First-principles data

Cu2NiTiO4 (space group C2/m, monoclinic)
functional: derived from displacements and Berry phases for the dielectric response (r²SCAN+U)
lowest polar vibration: 96 cm⁻¹

YGaN2 (space group Fdd2)
functional: r²SCAN
density: 5.94 g/cm³
cohesive energy: 5.20 eV/atom

Cs2Hf6O13 (space group C2/m), temperature: 300
functional: Boltzmann equation in the hybrid HSE06
mean lattice thermal conductivity at 300 K by the Boltzmann equation in HSE06: 4.58 W/(m K)
lattice thermal conductivity in its worst direction at 300 K by the Boltzmann equation in HSE06: 2.52 W/(m K)
ratio of the best direction's lattice thermal conductivity to the worst's at 300 K by the Boltzmann equation in HSE06: 2.69
mean width of the phonons, as a share of their frequency, at 300 K by the Boltzmann equation in HSE06: 1.64 %
share of the lattice thermal conductivity that is tunnelling between modes at 300 K by the Boltzmann equation in HSE06: 6.36 %

LiAlGe6 (space group P-1), temperature: 900, bands: hse06, carriers: holes, doping: 19
functional: AMSET without the carriers' screening of phonons (r²SCAN's bands fitted to HSE06's, with spin-orbit coupling)
share of polar phonons in the pure crystal's scattering of holes at 900 K: 64 %
rate at which polar phonons scatter holes in the pure crystal at 900 K: 6.1 per ps
conductivity with 10¹⁹ holes per cm³ at 900 K by AMSET: 536 S/cm
Seebeck coefficient with 10¹⁹ holes per cm³ at 900 K by AMSET: 359 μV/K

V2O3 (vanadium trioxide) (space group Ibca, orthorhombic)
functional: r²SCAN+U
largest atomic moment: 1.54 μB
magnetisation: 0.00 T
lead of parallel spins over the best other order: -3 meV per magnetic atom
lab value: V2O3 (phase not stated): ordered moment 1.2 μB (for V, antiferromagnetic insulating phase)

Be2AlSi3O5N3 (space group Pm)
functional: r²SCAN
energy of formation: -2.3 eV per atom

RbZnIn2P3 (space group Ama2, orthorhombic)
functional: r²SCAN
energy of formation: -0.4 eV per atom

TaMoCN (space group P3m1, trigonal)
functional: r²SCAN
energy of formation: -0.7 eV per atom